Crystal  Symmetry  System  Functional  Remark  Result
La2Si2O7  C2/m  (110) surface, 5.7 Å film  HSE  -  electron affinity χ 1.28 eV
tetragonal NbPd9Ag2  P4/mmm  cadmium substitutional on silver, 1 in 4  SOGGA  -  ΔE_sub -0.89 eV
cubic Pd3Cu  Pm-3m  -  r²SCAN  -  V/N 14.1 A^3/atom
cubic SrCaPtAu (1 1 0) surface  F-43m  7.6 Å film  HSE  doubtful: it includes the strain energy of another functional's geometry  surface energy per unit area 0.56 J/m^2
tetragonal Pt5Pd2Zn  I4/mmm  -  BLYP  -  DOS near EF (about ±0.4 eV) 0.974 states/eV per atom
stibnite Sb2S3  -  calcium substitutional on antimony (3-fold site), 1 in 16  optB86b-vdW  doubtful: it includes the strain energy of another functional's geometry  ΔE_sub -3.03 eV
NaICl2  P63/mmc  -  HSEsol  -  calculated energy band gap 2.52 eV
cubic W3Cr  Fm-3m  -  LDA  -  DOS near EF (about ±0.4 eV) 0.644 states/eV per atom